rev-vdW-DF2 run on CH₃C(N)NC(CH₂)CH₂ adsorbed on δ-Ni₂Si(100) (b < a < c setting) with Ni termination finished: minimum bond length from adsorbed-species carbon to surface nickel = 2.03 Å, minimum bond length from adsorbed-species nitrogen to surface silicon = 1.72 Å, minimum bond length from adsorbed-species nitrogen to surface nickel = 1.92 Å, longest intra-adsorbate C-C bond length = 1.50 Å, longest intra-adsorbate C-N bond length = 1.36 Å
rev-vdW-DF2 run on CH₃CH(CH₃)NCHCHNC(CH)CH₃ adsorbed on NiAl(110) exposing both Al and Ni atoms finished: minimum bond length from adsorbed-species carbon to surface nickel = 2.00 Å, minimum bond length from adsorbed-species carbon to surface aluminum = 2.25 Å, minimum bond length from adsorbed-species nitrogen to surface aluminum = 1.89 Å, minimum bond length from adsorbed-species nitrogen to surface nickel = 2.10 Å, longest intra-adsorbate C-C bond length = 1.53 Å, longest intra-adsorbate C-N bond length = 1.50 Å